Calculated properties

| formula | symmetry | functional | remark | mixing energy relative to Ag2FeBr4 and Na2FeBr4 in the Cmmm structure [meV/atom] |
|---|---|---|---|---|
| NaAgFeBr4 | P2/m | PBEsol+SOC | doubtful: it includes the strain energy of another functional's geometry | 9.473 |